Computed values

Within r2SCAN+SOC, holes in GaBF4 (Pnma) (remark: The holes are so heavy that they may hop rather than move in bands, which the calculation assumes) is found to have a thermoelectric power (TEP) at 900 K with doping of 1e+18 per cubic centimetre of 873 uV/K, a thermoelectric power (TEP) at 900 K with doping of 1e+19 per cubic centimetre of 674 uV/K, a thermoelectric power (TEP) at 900 K with doping of 1e+20 per cubic centimetre of 476 uV/K and a thermoelectric power (TEP) at 900 K with doping of 1e+21 per cubic centimetre of 278 uV/K. Within HSE06+SOC, electrons in cubic BaZrO3 (Pm-3m) is found to have a thermoelectric power (TEP) at 900 K with doping of 1e+18 per cubic centimetre of -688 uV/K, a thermoelectric power (TEP) at 900 K with doping of 1e+19 per cubic centimetre of -490 uV/K, a thermoelectric power (TEP) at 900 K with doping of 1e+20 per cubic centimetre of -296 uV/K and a thermoelectric power (TEP) at 900 K with doping of 1e+21 per cubic centimetre of -127 uV/K.